- Ba₂SbVO₆ (space group Amm2, orthorhombic): DFT (r2SCAN) atomic volume 23.8 Å3/atom
- GaAl₄Sb₅ (space group Imm2, orthorhombic), uniaxial strain ∥ [010]: +1%: PET-MAD-S 1.6 (machine-learned potential) atomic volume 29.6 Å3/atom
- ZrTaNb₄N₆ (space group C2/m, monoclinic), ε_biax = +2% in the (100) plane: vdW-DF2 near-Fermi-level density of states (DOS, window half-width ≈ 0.4 eV) 0.327 states/eV per atom
- CdAs (space group P6₃/mmc, hexagonal): DFT-PBE near-Fermi-level density of states (DOS, window half-width ≈ 0.2 eV) 0.575 states/eV per atom, Fermi velocity averaged over the Fermi surface 7.601 10⁵ m/s, energy relative to the Pbca phase 243.4 meV/atom
- Ti2NbVO8 (space group Cm), -1% biaxial strain in the (001) plane: DFT-PBEsol atomic volume 12.0 Å3/atom
- WReSe₄ (space group P6̄m2, hexagonal): rev-vdW-DF2 lattice parameter along the a axis 3.296 angstrom, lattice parameter c 12.97 angstrom, theoretical density 9.334 g/cm3, nearest-neighbor distance averaged over all atoms 2.540 angstrom
- Sn₂LaNbO₆ (space group Fm3̄m, cubic): DFT-PBEsol theoretical density 6.000 g/cm3, nearest-neighbor distance averaged over all atoms 2.215 angstrom, lattice parameter along the a axis 8.553 angstrom, mean distance d_avg of the 12 nearest atoms from the Sn site 3.029 angstrom
- SiGe (space group Pmm2), -1.5% biaxial strain in the (001) plane: B3LYP calculated lowest direct band-gap energy E_dir 1.921 eV